First-principles data

Ba2RhBiN in #123 | r²SCAN+rVV10 | n(Ba 5p) per atom summed over filled states: 6.0 | centre of gravity of the occupied Ba 5p states with respect to the Fermi energy: -13.53 eV | n(Rh 4d) per atom summed over filled states: 7.9 | centre of gravity of the occupied Rh 4d states with respect to the Fermi energy: -2.23 eV | n(Bi 6s) per atom summed over filled states: 1.8 | centre of gravity of the occupied Bi 6s states with respect to the Fermi energy: -10.11 eV